Simulation summary

In6GaAlP8 (R3m) by PBEsol → electron band mass 0.09 m_0
RbSnInBr5Cl (P1) by HISS (remark: doubtful: the cells may differ in a second way, such as a distortion that only some of them made, so their differences needn't come from the stated change) → electron band mass 0.80 m_0
MgInAlSe3S (P1) by PBEsol → electron band mass 0.21 m_0
BaMg2H6 (P4/mmm) by r²SCAN → electron band mass 0.40 m_0
RbGeP (R3m) by PBEsol → electron band mass 0.33 m_0
In4GaP4As (Imm2) by r²SCAN → electron band mass 0.07 m_0
TaAsO5 (P4/n) by r²SCAN+D3(BJ)-ATM → electron band mass 0.67 m_0
K3Ta2BiO9 (P-3m1) by r²SCAN → electron band mass 0.45 m_0
NaCd2AlS4 (I-42m) by PBEsol → electron band mass 0.21 m_0
Cu2HfBr6 (R-3) by optB88-vdW → electron band mass 0.81 m_0
MgHgS2 (R3m) by r²SCAN → electron band mass 0.14 m_0
LaAuO (P4/nmm) by WC (remark: doubtful: the gap is so narrow that the bands may be inverted) → electron band mass 0.29 m_0
Al6WO12 (R-3) by r²SCAN (remark: doubtful) → electron band mass 6.51 m_0
Li4CuAsBrCl (Imm2) by r²SCAN+D3(BJ) → electron band mass 0.58 m_0
SrAcGaO4 (I4mm) by HLE16 → electron band mass 0.44 m_0
Sc2BiSbO8 (Immm) by PBEsol → electron band mass 0.28 m_0
CuInSTe (I2_12_12_1) by r²SCAN (remark: doubtful: the gap is so narrow that the bands may be inverted) → electron band mass 0.05 m_0
ScSb3STe5 (Pm) by LDA (remark: doubtful) → electron band mass 0.31 m_0
BaS2O6 (R3) by HSE06+D3(BJ) → electron band mass 0.81 m_0
CdGa2O4 (P-42m) by PBEsol → electron band mass 0.24 m_0
ZnGeN2 (R-3m) by HSE06 → electron band mass 0.33 m_0
Cs4MoWO4S4 (C2) by r²SCAN → electron band mass 2.36 m_0
K3BAsP (Cc) by BEEF-vdW → electron band mass 0.55 m_0
NaBeSb (P4/nmm) by PBEsol → electron band mass 0.35 m_0